compound	space group	system	method	remark	result
alpha-quartz SiO2	P3221	C on O's site next to interstitial Cu, net spin 1 μB at charge -2 and 0 μB at charge -3, in a metastable form at charge -2	HISS	one charge is never the lowest (negative U); an unsure charge correction; such values missed their lab check	vertical luminescence energy for conduction-band electron capture, initial defect charge -2 1.11 eV; vertical absorption energy for exciting an electron from the defect at charge -3 to the conduction band 3.64 eV; E_em^vert (h⁺ capture, initial q = -3) 5.34 eV; Franck-Condon photoionization energy for hole release from charge -2 7.86 eV
fluorinated monoclinic HfO2(001), with 7.6 bridging F per nm²	-	B atom (in B2H6; bonded to 4 H, and to Hf of the surface) of reacted B2H6 (rearranged), coverage 0.95 per nm²	HSE06 ΔSCF on r²SCAN+rVV10 geometries	its lab check passed, but had no case like this; one of several forms of this termination; the surface is metastable, as it has a lower form; other products may be lower	binding energy E_b of the boron 1s level with respect to the vacuum level of the surface without adsorbates (calibrated to one measured line) 193.96 eV